DFT results

crystal & symmetry & method & remark & formation energy [eV per atom] \\
\hline
ordered W$_{0.5}$Mo$_{2.5}$Al & P-4m2, #115 & rev-vdW-DF2 & doubtful: it includes the strain energy of another functional's geometry & -0.17 \\
Y4SiGeS2 & I-4m2 & rev-vdW-DF2 & - & -1.62 \\
N5 Nb2 Ta2 V1 & P-6m2, #187 & LDA & doubtful: it includes the strain energy of another functional's geometry & -1.53 \\
Al1 Ba1 Ga2 Zn1 & I-4m2, #119 & MS2 & doubtful: it includes the strain energy of another functional's geometry & -0.38 \\
ordered Si$_{0.4}$Ge$_{0.6}$ & C2/m, #12 & PBEsol & - & 0.01 \\
Au2 Pt1 Zn1 & P4/mmm, #123 & HSE06 & - & -0.31 \\
ordered Rb$_{0.5}$Na$_{0.5}$CaP & P4mm, #99 & PET-MAD-S 1.6 (machine-learned potential) & - & -0.91 \\
Ba2Pd3P & Pmm2 & PBEsol & - & -0.69 \\
Cu1 Ir1 S4 Si1 & Imma, #74 & PBEsol & - & -0.64 \\
MgSiN$_2$ (magnesium silicon nitride) & Cm, #8 & LDA & - & -1.53 \\
Al4 Co1 Ru2 & R-3m, #166 & MACE-MPA-0 (machine-learned potential) & - & -0.51 \\
As1 Na1 S2 & Cc, #9 & PBEsol & - & -0.60 \\
ordered In$_{0.2}$Ga$_{0.2}$Al$_{0.6}$N & R3m, #160 & r²SCAN+rVV10 & - & -1.09 \\
CGeSi & C2/m & PBEsol & - & 0.36 \\
Y3Au2Si & P4/mmm & PET-MAD-S 1.6 (machine-learned potential) & - & -0.80 \\
As1 Cd1 Sc1 Se1 & R3m, #160 & PBEsol & - & -0.72 \\
Al1 Ir1 Mo1 W1 & F-43m, #216 & HSE06 & - & -0.37 \\
Al1 Au2 Y2 & Cmmm, #65 & PET-MAD-S 1.6 (machine-learned potential) & - & -0.80 \\
Pb1 Sr2 & Fm-3m, #225 & SCAN & - & -0.72 \\
ordered PtIn$_{0.2}$Al$_{0.8}$ & P4/mmm, #123 & PBEsol & - & -0.85 \\
Ba2 Cu1 P2 Pd1 & P-6m2, #187 & PBEsol & - & -0.89 \\
In4 O8 Sn1 & C2/m, #12 & LDA & doubtful: it includes the strain energy of another functional's geometry & -1.88 \\
F1 Li6 O5 P1 & F-43m, #216 & SOGGA & - & -2.26 \\
Al1 Nb2 Sb3 & P-4m2, #115 & HSE06 & doubtful: it includes the strain energy of another functional's geometry & -0.41 \\